Computed values

BaCd₁₈Zn₁₇Se₃₆ (I4̄2m) by HSEsol → total magnetic moment per atom 0.0 μ_B/atom
Al2Si6C7O (Pmc21) by HSE06 → computed lowest direct bandgap 3.49 eV